Calculated properties

| crystal | symmetry | theory | result |
|---|---|---|---|
| Na-Mg-Bi compound NaMgBi | #129 | r2SCAN+rVV10 shifted to the HSE06 gap | refractive index at 589 nm (across c) 4.05; refractive index at 589 nm (along c) 3.87 |
| trititanium pentoxide | #1 | r2SCAN+U shifted to the HSE06 gap | refractive index at 589 nm (at 6° from c) 1.65; refractive index at 589 nm (nearly perpendicular to the ac plane) 2.13; refractive index at 589 nm (at 9° from a) 2.15 |